Computed values

Compound; Symmetry; Theory; Remark; Lowest plasmon energy for the most conductive or the average polarisation [eV]
Pt7S8; Pmmm, orthorhombic; r²SCAN+rVV10, for the best-conducting or the mean polarisation; above a zero of ε1 at 0.57 eV that is too damped to count; 22.04